Al contact to AlGaN2(0001); DFT (r2SCAN); specific interface energy γ_i -2.01 J/m2